DFT results

- quadruple perovskite NaCu3Ru4O12: r2SCAN+U Na-site Vzz 0.00 ×10²¹ V/m², Cu-site Vzz -8.39 ×10²¹ V/m², electric field gradient asymmetry η at the copper nucleus 0.17, Cu quadrupolar coupling magnitude 44.7 MHz, highest ν_NQR(Cu) 22.4 MHz, Ru-site Vzz -0.91 ×10²¹ V/m²